First-principles data

crystal  space group  case  theory  electron affinity [eV]
GST-124 (GeSb₂Te₄)  -  2D sheet  DFT-PBEsol  4.01
antifluorite dilithium sulfide  Fm3̄m, cubic  (111) face, 13.2 Å slab  revPBE+D3(BJ)  0.84
rhombohedral ordered PbS₀.₅Se₀.₅  R3̄m, rhombohedral  (112̄0) face, 8.6 Å slab  DFT (LDA)  3.78
rhombohedral CsCd₄P₃  R3̄m, rhombohedral  (112̄0) face, 6.5 Å slab  DFT-r2SCAN  3.67